First-principles data

According to LAK on r2SCAN geometries, an O atom (bonded to 1 In and 2 Ga; 3.37 Å from the defect) at interstitial H (charge +1; as a hydroxyl; nearest metals Ga at 2.3 Å, Zn at 2.5 Å, Zn at 2.5 Å, In at 2.6 Å and Zn at 2.7 Å) in amorphous InGaZnO4 (remark: such values missed their lab check; a learned potential made the glass) has a ¹⁷O QCC (C_Q) of 5.00 MHz.